With MACE-MPA-0 (machine-learned potential), we obtain for trigonal C2Hf3S2Zr (space group P3m1) an energy of formation of -1.4 eV/atom.
With DFT (LDA), we obtain for TiMoRuPt (space group Pmmm) (remark: doubtful: it includes the strain energy of another functional's geometry) an energy of formation of -0.4 eV/atom.
Calculations on MgCu2GeTe2Se2 (space group Fmm2) with DFT-r2SCAN yield an energy of formation of -0.4 eV/atom.
Calculations on rhombohedral BiS2Sb3Te4 (space group R3m) with r²SCAN+D3(BJ)-ATM yield an energy of formation of -0.2 eV/atom.